First-principles data

crystal & symmetry & method & result \\
\hline
CsK2AgCl4 & Cmcm & r²SCAN+rVV10 & ΔE(VB1–VB2) 0.00 eV \\
CeMgPt & P-62m & r²SCAN & reflectivity at 450 nm 45 %; reflectivity at 550 nm 53 %; reflectivity at 633 nm 59 %; reflectivity at 650 nm 59 % \\
NiMnSe3 & R-3 & r²SCAN & absolute value of eQV_zz/h at the manganese nucleus 3.43 MHz; highest nuclear quadrupole resonance frequency of manganese 1.03 MHz; principal component of the electric field gradient at the selenium site -14.1 ×10²¹ V/m²; (V$_{xx}$ − V$_{yy}$)/V$_{zz}$ at the Se site 0.53 \\
Zr2VCo2 & Immm & r²SCAN & real permittivity ε′ at 633 nm -5.2; imaginary permittivity ε″ at 633 nm 35 \\
CsHg$_2$Br$_5$ & P2$_1$/m & r²SCAN+SOC & SOC-induced valence-band spin splitting 0.00 meV; spin-splitting parameter α of the valence band 0.00 eV Å; spin splitting Δ$_{CB}$ 0.00 meV; spin-splitting coefficient α$_{CB}$ 0.00 eV Å \\
Ca$_2$Pt$_2$InSn$_3$ & Cm & r²SCAN & wavelength of the dip in R(λ) 720 nm; minimum reflectance of the dip 50 % \\
Na$_6$Ca$_3$P$_4$S$_{16}$ & R3m & r²SCAN+SOC & SOC-induced valence-band spin splitting 0.00 meV; spin splitting Δ$_{CB}$ 0.00 meV \\
GaGeSb & R-3m & r²SCAN+rVV10 & D(E$_F$) 0.061 per eV per atom \\
Zr$_3$Ni$_2$Ga$_4$ & C2/m & r²SCAN & Ni–Ga nearest-neighbor distance 2.34 angstrom; Zr–Ni nearest-neighbor distance 2.71 angstrom; Zr–Ga nearest-neighbor distance 2.84 angstrom \\
Sr$_2$YPt$_4$Zn$_3$ & P-4m2 & r²SCAN & N(E$_F$) with SOC 0.45 per eV per atom \\
potassium gold telluride (K3AuTe) & Cmcm & r²SCAN+rVV10 & K–Au nearest-neighbor distance 3.32 angstrom; K–Te nearest-neighbor distance 3.45 angstrom \\
BaMgAgBi$_2$ & I-4m2 & r²SCAN+rVV10 & C11 62.5 GPa; C12 28.5 GPa; C13 36.5 GPa; C33 55.7 GPa; C44 11.4 GPa; C66 16.1 GPa \\